Simulation summary

bixbyite In2O3 [Ia-3], As on O's site, charge +3, As relaxed off the site, like an interstitial beside a vacancy, no free-carrier scattering, 1e20 defects/cm³, 300 K, relaxation-time approximation by PBEsol (partly with r²SCAN force constants) + T-matrix and Boltzmann transport (remark: the same calculation in r2SCAN missed its lab check on dopants that give free carriers; the defect's scattering is probably a little low) => frequency up to which the spectral thermal conductivity integrates to 50% of κ_lat 1.1 THz, phonon mean-free-path threshold below which 50% of heat conduction occurs 110 nm